When monoclinic C$_{11}$H$_{10}$N$_{2}$O [Cc] is calculated with r²SCAN+rVV10, the electron effective mass for density of states calculations is 7.7 m_0, the 300 K effective density of conduction-band states N$_{C}$ is 5.3e+20 cm^-3, the energy of the next conduction band above the lowest one is 0.03 eV, the m$_{h}$ is 8.4 m_0, the m*$_{DOS}$,h is 8.6 m_0 and the effective valence band density of states (300 K) is 6.3e+20 cm^-3. We ran r²SCAN+rVV10 on orthorhombic AuLaBaTeSe$_{2}$ [Cmcm] and found that its electron effective mass for density of states calculations is 1.3 m_0, its 300 K effective density of conduction-band states N$_{C}$ is 3.6e+19 cm^-3, its energy of the next conduction band above the lowest one is 0.06 eV, its m$_{h}$ is 0.62 m_0, its m*$_{DOS}$,h is 1.1 m_0 and its effective valence band density of states (300 K) is 3e+19 cm^-3. We ran r²SCAN+rVV10 on monoclinic C$_{8}$H$_{14}$N$_{4}$NiO$_{8}$ [C2/c] and found that its electron effective mass for density of states calculations is 3.1 m_0, its 300 K effective density of conduction-band states N$_{C}$ is 1.4e+20 cm^-3, its gap to the next-higher conduction band in the same spin channel is 0.00 eV, its energy of the opposite-spin conduction band minimum above the CBM is 0.10 eV, its m$_{h}$ is 12 m_0 and its m*$_{DOS}$,h is 6.1 m_0. We ran r2SCAN meta-GGA on rhombohedral Np$_{3}$KCs$_{2}$O$_{12}$ [R$\bar{3}$m] and found that its electron effective mass for density of states calculations is 21 m_0, its 300 K effective density of conduction-band states N$_{C}$ is 2.4e+21 cm^-3, its energy of the next conduction band above the lowest one is 0.01 eV, its m$_{h}$ is 5.8 m_0, its m*$_{DOS}$,h is 5.2 m_0 and its effective valence band density of states (300 K) is 3e+20 cm^-3. We ran r²SCAN+rVV10 on Cs3GdO3 [C2/m] and found that its electron effective mass for density of states calculations is 0.55 m_0, its 300 K effective density of conduction-band states N$_{C}$ is 1e+19 cm^-3, its gap to the next-higher conduction band in the same spin channel is 1.41 eV, its m$_{h}$ is 11 m_0, its m*$_{DOS}$,h is 11 m_0 and its effective valence band density of states (300 K) is 9.3e+20 cm^-3. We ran r²SCAN+rVV10 on orthorhombic PbRbPS$_{4}$ [Pnma] and found that its electron effective mass for density of states calculations is 1.9 m_0, its 300 K effective density of conduction-band states N$_{C}$ is 6.7e+19 cm^-3, its energy of the next conduction band above the lowest one is 0.00 eV, its m$_{h}$ is 4.2 m_0, its m*$_{DOS}$,h is 12 m_0 and its effective valence band density of states (300 K) is 9.9e+20 cm^-3. When monoclinic C$_{8}$H$_{6}$N$_{2}$S$_{6}$ [P2$_{1}$/c] is calculated with r²SCAN+rVV10, the electron effective mass for density of states calculations is 1.2 m_0, the 300 K effective density of conduction-band states N$_{C}$ is 3.2e+19 cm^-3, the energy of the next conduction band above the lowest one is 0.34 eV, the m$_{h}$ is 1.4 m_0, the m*$_{DOS}$,h is 1.9 m_0 and the effective valence band density of states (300 K) is 6.6e+19 cm^-3. When monoclinic C$_{2}$H$_{10}$Br$_{2}$N$_{4}$OS$_{2}$ [P2/c] is calculated with r²SCAN+rVV10, the electron effective mass for density of states calculations is 3.8 m_0, the 300 K effective density of conduction-band states N$_{C}$ is 1.8e+20 cm^-3, the energy of the next conduction band above the lowest one is 0.00 eV, the m$_{h}$ is 5.1 m_0, the m*$_{DOS}$,h is 4.9 m_0 and the effective valence band density of states (300 K) is 2.7e+20 cm^-3. When monoclinic SnNbP$_{2}$O$_{8}$ [C2/m] is calculated with r2SCAN meta-GGA, the electron effective mass for density of states calculations is 4.4 m_0, the 300 K effective density of conduction-band states N$_{C}$ is 2.3e+20 cm^-3, the gap to the next-higher conduction band in the same spin channel is 0.15 eV, the m$_{h}$ is 14 m_0, the m*$_{DOS}$,h is 13 m_0 and the effective valence band density of states (300 K) is 1.1e+21 cm^-3. We ran r²SCAN+rVV10 on NaAuUSe3 [Cmcm] and found that its electron effective mass for density of states calculations is 5.9 m_0, its 300 K effective density of conduction-band states N$_{C}$ is 3.6e+20 cm^-3, its gap to the next-higher conduction band in the same spin channel is 0.03 eV, its m$_{h}$ is 2.3 m_0, its m*$_{DOS}$,h is 2.8 m_0 and its effective valence band density of states (300 K) is 1.1e+20 cm^-3. We ran r2SCAN meta-GGA on rhombohedral Mo$_{4}$GaS$_{8}$ [R3m] and found that its electron effective mass for density of states calculations is 3.6 m_0, its 300 K effective density of conduction-band states N$_{C}$ is 1.7e+20 cm^-3, its gap to the next-higher conduction band in the same spin channel is 1.18 eV, its energy of the opposite-spin conduction band minimum above the CBM is 1.03 eV, its m$_{h}$ is 5.1 m_0 and its m*$_{DOS}$,h is 5.7 m_0. We ran r²SCAN+rVV10 on Rb3LuCl6 [R-3] and found that its electron effective mass for density of states calculations is 0.49 m_0, its 300 K effective density of conduction-band states N$_{C}$ is 8.5e+18 cm^-3, its energy of the next conduction band above the lowest one is 0.58 eV, its m$_{h}$ is 10 m_0, its m*$_{DOS}$,h is 11 m_0 and its effective valence band density of states (300 K) is 8.5e+20 cm^-3. We ran r²SCAN+U on CrNbF6 [I4/mmm] and found that its electron effective mass for density of states calculations is 32 m_0, its 300 K effective density of conduction-band states N$_{C}$ is 4.5e+21 cm^-3, its gap to the next-higher conduction band in the same spin channel is 0.00 eV, its m$_{h}$ is 6.9 m_0, its m*$_{DOS}$,h is 7.8 m_0 and its effective valence band density of states (300 K) is 5.4e+20 cm^-3. When LiFeHP2O7 [P-1] is calculated with r²SCAN+U, the electron effective mass for density of states calculations is 22 m_0, the 300 K effective density of conduction-band states N$_{C}$ is 2.6e+21 cm^-3, the gap to the next-higher conduction band in the same spin channel is 0.01 eV, the m*$_{DOS}$,h is 21 m_0, the effective valence band density of states (300 K) is 2.4e+21 cm^-3 and the valence-band separation E$_{v1}$ − E$_{v2}$ within the VBM spin channel is 0.12 eV. We ran r²SCAN+rVV10 on triclinic C$_{6}$H$_{7}$N$_{5}$O$_{4}$S [P$\bar{1}$] and found that its electron effective mass for density of states calculations is 11 m_0, its 300 K effective density of conduction-band states N$_{C}$ is 8.5e+20 cm^-3, its energy of the next conduction band above the lowest one is 0.17 eV, its m*$_{DOS}$,h is 21 m_0, its effective valence band density of states (300 K) is 2.4e+21 cm^-3 and its E(VB) − E(VB−1) is 0.01 eV. We ran r²SCAN+rVV10 on monoclinic C$_{10}$H$_{12}$N$_{2}$O$_{6}$SZn [C2/c] and found that its electron effective mass for density of states calculations is 16 m_0, its 300 K effective density of conduction-band states N$_{C}$ is 1.6e+21 cm^-3, its energy of the next conduction band above the lowest one is 0.00 eV, its m$_{h}$ is 7.0 m_0, its m*$_{DOS}$,h is 6.6 m_0 and its effective valence band density of states (300 K) is 4.3e+20 cm^-3. When monoclinic In$_{3}$PdNa$_{4}$O$_{8}$ [C2/m] is calculated with r2SCAN meta-GGA, the electron effective mass for density of states calculations is 3.3 m_0, the 300 K effective density of conduction-band states N$_{C}$ is 1.5e+20 cm^-3, the gap to the next-higher conduction band in the same spin channel is 0.37 eV, the m$_{h}$ is 8.4 m_0, the m*$_{DOS}$,h is 10 m_0 and the effective valence band density of states (300 K) is 8.2e+20 cm^-3. We ran r²SCAN+U on tetragonal Ce$_{2}$O$_{2}$IBr [P4mm] and found that its electron effective mass for density of states calculations is 2.1 m_0, its 300 K effective density of conduction-band states N$_{C}$ is 7.5e+19 cm^-3, its gap to the next-higher conduction band in the same spin channel is 0.14 eV, its energy of the opposite-spin conduction band minimum above the CBM is 0.56 eV, its m$_{h}$ is 14 m_0 and its m*$_{DOS}$,h is 6.9 m_0. We ran r2SCAN meta-GGA on trigonal RuULiO$_{6}$ [P$\bar{3}$1c] and found that its electron effective mass for density of states calculations is 7.5 m_0, its 300 K effective density of conduction-band states N$_{C}$ is 5.2e+20 cm^-3, its gap to the next-higher conduction band in the same spin channel is 0.00 eV, its m$_{h}$ is 4.2 m_0, its m*$_{DOS}$,h is 12 m_0 and its effective valence band density of states (300 K) is 1e+21 cm^-3. When rhombohedral ULa$_{3}$Tl$_{3}$S$_{8}$ [R$\bar{3}$m] is calculated with r²SCAN+rVV10, the electron effective mass for density of states calculations is 11 m_0, the 300 K effective density of conduction-band states N$_{C}$ is 9.1e+20 cm^-3, the gap to the next-higher conduction band in the same spin channel is 0.17 eV, the m$_{h}$ is 9.9 m_0, the m*$_{DOS}$,h is 5.1 m_0 and the effective valence band density of states (300 K) is 2.9e+20 cm^-3. We ran r²SCAN+rVV10 on C13H19AlCl2N2 [C2/c] and found that its electron effective mass for density of states calculations is 14 m_0, its 300 K effective density of conduction-band states N$_{C}$ is 1.3e+21 cm^-3, its energy of the next conduction band above the lowest one is 0.00 eV, its m$_{h}$ is 23 m_0, its m*$_{DOS}$,h is 16 m_0 and its effective valence band density of states (300 K) is 1.7e+21 cm^-3. When rhombohedral HfBe$_{2}$Ba$_{2}$O$_{6}$ [R$\bar{3}$m] is calculated with r2SCAN meta-GGA, the electron effective mass for density of states calculations is 1.7 m_0, the 300 K effective density of conduction-band states N$_{C}$ is 5.4e+19 cm^-3, the energy of the next conduction band above the lowest one is 0.02 eV, the m$_{h}$ is 1.3 m_0, the m*$_{DOS}$,h is 1.6 m_0 and the effective valence band density of states (300 K) is 5.2e+19 cm^-3. When Ra2CaWO6 [Fm-3m] is calculated with r2SCAN meta-GGA, the electron effective mass for density of states calculations is 2.0 m_0, the 300 K effective density of conduction-band states N$_{C}$ is 7.1e+19 cm^-3, the energy of the next conduction band above the lowest one is 0.96 eV, the m$_{h}$ is 2.8 m_0, the m*$_{DOS}$,h is 11 m_0 and the effective valence band density of states (300 K) is 9.8e+20 cm^-3. We ran r2SCAN meta-GGA on tetragonal NpULi$_{2}$N$_{4}$ [I$\bar{4}$m2] and found that its electron effective mass for density of states calculations is 13 m_0, its 300 K effective density of conduction-band states N$_{C}$ is 1.2e+21 cm^-3, its gap to the next-higher conduction band in the same spin channel is 0.00 eV, its m$_{h}$ is 6.8 m_0, its m*$_{DOS}$,h is 6.7 m_0 and its effective valence band density of states (300 K) is 4.3e+20 cm^-3.